DFT results

Within HSE06, a La_Hf-La_Hf pair in polar orthorhombic HfO2 (space group Pca21, no. 29) is found to have a total magnetization for charge state q = 0 of 0 Bohr magnetons and a total magnetization for charge state q = -2 of 0 Bohr magnetons.
A Sc_Si-Va_C pair in 4H-SiC was studied in HSE06, where its total magnetization for charge state q = +1 equals 0 Bohr magnetons, its total magnetization for charge state q = 0 equals 1 Bohr magnetons and its total magnetization for charge state q = -2 equals 1 Bohr magnetons.
Within HSE06, S on N's site next to interstitial F in wurtzite GaN (space group P63mc) is found to have a total magnetization for charge state q = 0 of 0 Bohr magnetons.